{"formula": "Ag2AsOF5", "sg": "#44", "case": "+2% biaxial strain in the (001) plane", "xc": "DD-RSH-CAM", "calculated band gap [eV]": 6.5}
{"formula": "SnSi7C3Ge5", "sg": "#160", "case": "+2.25% shear strain between [1-100] and [11-20]", "xc": "HSE06", "energy relative to the unstrained cell [meV/atom]": 1.783, "shear stress [GPa]": 1.452}
{"formula": "RbK2Cu3P2", "sg": "#166", "xc": "PBEsol", "remark": "doubtful", "static dielectric constant": 12}
{"formula": "Cd7S6Te", "sg": "#166", "xc": "PBEsol", "formation energy [eV per atom]": -0.5}